Within HSE06@PBE, a (110)-oriented surface of BN (F-43m, No. 216) (5.1 Å film) is found to have an electron affinity (EA) of 3.34 eV. Experimentally, BN (cubic, F-43m) has an electron affinity of -0.3 eV. A (110)-oriented surface of Co2Pd (I4/mmm, No. 139) (3.7 Å film) was studied in GGA-PBE, where its average nearest-neighbour interatomic distance equals 2.364 Å, its extent of the slab's atomic coordinates along the surface normal equals 2.098 Å and its minimum nearest-neighbour distance equals 2.261 Å. Within GGA-PBE, Al5InAs2P4 (P1, No. 1) (remark: doubtful: it includes the strain energy of another functional's geometry) is found to have an alloy formation enthalpy from the Cm parent compounds Al5InP6 and Al5InAs6 of 3.861 meV atom⁻¹. Within GGA-PBE, zircon GdVO4 is found to have a maximum local spin moment of 6.778 μ_B. Within LDA, the (110) surface of chalcopyrite CuAlS2 (I-42d) (3.7 Å film) is found to have an IP of 6.03 eV. Within GGA-PBE, a (100)-oriented surface of B3N2P (Imm2, No. 44) (8.3 Å film) is found to have an IP of 5.93 eV. A (110)-oriented surface of B1 AlAs (13.0 Å film) was studied in optB88-vdW (remark: doubtful: it includes the strain energy of another functional's geometry), where its surface energy equals 0.76 J/m^2. A (100)-oriented surface of B27 TiSi (6.5 Å film) was studied in optB86b-vdW, where its work function equals 3.19 eV. CoPtNi (P3m1) was studied in SevenNet-l3i5 (machine-learned potential), where its VRH shear modulus G equals 63.82 GPa, its E_Hill equals 170.3 GPa, its stiffness matrix element C11 equals 265.9 GPa, its stiffness matrix element C12 equals 119.3 GPa, its stiffness matrix element C13 equals 116.1 GPa and its stiffness matrix element C33 equals 312.5 GPa. AlNb2 (P63/mmc, No. 194) was studied in GGA-PBE (remark: doubtful: it includes the strain energy of another functional's geometry), where its ΔHf equals -0.18 eV/atom. Within rev-vdW-DF2, NbWS3Se (P1) is found to have an average DOS within approximately ±0.4 eV of the Fermi level of 0.471 states/eV per atom. Within r²SCAN, B12P6As3Bi2Sb (Pm, No. 6) is found to have an alloy formation enthalpy from the Pmm2 parent compounds B4P2AsSb and B4P2AsBi of 0.661 meV atom⁻¹. Within LDA, a 2D sheet of HfSSe (C2/m, No. 12) (3 layers) is found to have a calculated minimum direct band gap of 0.395 eV. Within SCAN, a neutral O vacancy (next to 1 Hf and 2 Sn) in HfSnO4 (Cmmm) (24-atom cell, from the pure elements) (remark: doubtful: it includes the strain energy of another functional's geometry) is found to have a defect formation energy of 4.90 eV. A (100)-oriented surface of ScCu3 (I4/mmm, No. 139) (7.9 Å film) was studied in GGA-PBE, where its work function equals 3.84 eV. The In_Bi defect (site 7 of 8) in Bi4S3Se3 (Pm, No. 6) (1 in 16) was studied in rVV10, where its cell length a equals 11.38 Å, its b equals 4.133 Å, its c lattice constant equals 11.85 Å, its average nearest-neighbor distance at the 7-coordinate dopant site equals 3.107 Å and its volumetric strain based on volume per atom equals 0.328 %.